First-principles data

| Crystal | Symmetry | Theory | Largest spin moment on one atom [μB] |
|---|---|---|---|
| HfNb2Cr2N5 | R3m | vdW-DF-cx | 2.438 |